{"formula": "Ti3N", "sg": "R-3c", "xc": "r²SCAN", "magnetic moment per atom [μB per atom]": 0.00}
{"formula": "Fm-3m Au(111) on R-3 BaSnF6(11-20)", "xc": "r2SCAN+rVV10 with HSE06 band edges", "remark": "this method failed a lab check: a barrier's change between two metals on one substrate", "n-type SBH [eV]": 1.84, "p-type SBH [eV]": 5.91}
{"formula": "P6/mmm BaAg₅(112̄1) on Cmcm CaSO₄(001)", "xc": "r2SCAN+rVV10", "shortest interatomic distance across the interface [Å]": 2.78, "interfacial dipole [eV]": 0.112}
{"formula": "R3̄m KLaS₂(0001)/R3̄c Al₂O₃(0001) interface", "xc": "r2SCAN+rVV10 with HSE06 band edges", "valence band offset Ev(film) − Ev(substrate) [eV]": 2.32, "conduction band offset Ec(film) − Ec(substrate) [eV]": -2.43}
{"formula": "Fm-3m NbC(100) on Pmn21 Cu2ZnSiS4(110)", "xc": "r2SCAN+rVV10", "remark": "this method failed a lab check: work of separation", "work of separation [J/m^2]": 0.692}
{"formula": "chalcopyrite MgSiAs2", "sg": "I-42d", "xc": "HSE06 with spin-orbit coupling where it matters, averaged at 300 K", "avg. mh* at the HSE06 level [m₀]": 0.38}
{"formula": "R3̄m RbTmO₂(0001)/I4₁/amd LuPO₄(100) interface", "xc": "r2SCAN+rVV10 with HSE06 band edges", "remark": "4f levels left out", "valence band offset Ev(film) − Ev(substrate) [eV]": 6.25, "conduction band offset Ec(film) − Ec(substrate) [eV]": 3.08}
{"formula": "Fm3̄m Pb(110) on Cmc2₁ ZrGeTe₄(010)", "xc": "r2SCAN+rVV10 with HSE06 band edges", "remark": "this method failed a lab check: a barrier's change between two metals on one substrate", "n-type SBH [eV]": 0.315, "p-type SBH [eV]": 0.323}
{"formula": "Fm3̄m Au(111) on P312 SrGeTeO₆(0001)", "xc": "r2SCAN+rVV10 with HSE06 band edges", "remark": "this method failed a lab check: a barrier's change between two metals on one substrate", "n-type SBH [eV]": 3.89, "p-type SBH [eV]": 1.36}
{"formula": "La₃Cu₄Si₄", "sg": "Immm", "xc": "r²SCAN", "mean atomic volume [Å³ per atom]": 19.4}
{"formula": "P6₃/mmc Mg(0001) on I4̄2d MgGeAs₂(110)", "xc": "r2SCAN+rVV10", "shortest interatomic distance across the interface [Å]": 2.65, "interfacial dipole [eV]": -0.534}
{"formula": "Fm3̄m KBr(110)/P4̄m2 AlGaAs₂(112) [zincblende (110)] interface", "xc": "r2SCAN+rVV10 with HSE06 band edges", "valence band offset Ev(film) − Ev(substrate) [eV]": -2.36, "conduction band offset Ec(film) − Ec(substrate) [eV]": 1.41}
{"formula": "amorphous SiO₂/HfO₂ gate stack with 50% B–50% Pb oxide dipole layer", "xc": "r²SCAN", "remark": "a learned potential made the glass", "Vt shift [V]": -0.707, "added thickness [Å]": 2.65, "formation energy E_f per cation (crystalline oxide reference) [eV]": -0.328}
{"formula": "R-3m RbLuS2(0001) on Pmn21 Ag3PSe4(010)", "xc": "r2SCAN+rVV10", "work of separation [J/m^2]": 0.338, "shortest interatomic distance across the interface [Å]": 3.54, "interfacial dipole [eV]": -2.71}
{"formula": "Pnma YScO3(100) on Fd-3m Si(100), fit 4", "xc": "r2SCAN+rVV10 with HSE06 band edges", "valence band offset Ev(film) − Ev(substrate) [eV]": -3.83, "conduction band offset Ec(film) − Ec(substrate) [eV]": 1.35}
{"formula": "monolayer WSi2N4 on In(101)", "xc": "r2SCAN+rVV10 with HSE06 band edges", "remark": "this method failed a lab check: a barrier's change between two contacts, against spectra", "n-type SBH [eV]": 0.772, "p-type SBH [eV]": 1.92}